- GeSi2 (space group C2/m), +3% biaxial strain in the (001) plane, other dimensions held: Tersoff (force field) (remark: without LO-TO splitting) maximum zone-center phonon frequency (no LO-TO splitting) 487 cm-1
- ordered Sc0.6Al0.4N (space group R-3m): WC calculated band gap 0.41 eV